DFT results

Crystal; Space group; Case; Method; Remark; log10 of the equilibrium concentration of dissolved P in atoms per host atom at 100 °C; log10 of the equilibrium concentration of dissolved P in atoms per host atom at 400 °C; log10 of the equilibrium concentration of dissolved P in atoms per host atom at 800 °C
Cu; Fm-3m; phosphorus at an interstitial site, at 1 bar P2, assuming no compound formation; r²SCAN+rVV10 on rescaled r²SCAN geometries; not checked against measurements; -23.4; -14.6; -10.5
Ru; P6_3/mmc; vacancy-trapped phosphorus, equilibrated vacancies, P_P2 = 1 bar, provided no compound phase forms; r²SCAN+rVV10 on rescaled r²SCAN geometries; "not checked against measurements; beyond the dilute limit, so only a formal value"; 7.2; 2.5; 0.4
Al3Sc; Pm-3m; interstitial P, under 1 bar each of PH3 and H2, if no compound forms; PBEsol on rescaled r²SCAN geometries; not checked against measurements; -23.0; -12.3; -7.1
Ir-Al compound IrAl; Pm-3m; phosphorus at an interstitial site, PH3 and H2 partial pressures of 1 bar each, compound formation neglected; PBEsol on rescaled r²SCAN geometries; "not checked against measurements; the real crystal is probably full of vacancies, unlike this ideal one; the small cell strains the interstitial, raising its energy"; -83.6; -45.8; -28.2
Mo; Im-3m; phosphorus at an interstitial site, at 1 bar P2, assuming no compound formation; PBEsol on rescaled r²SCAN geometries; not checked against measurements; -41.1; -24.8; -17.3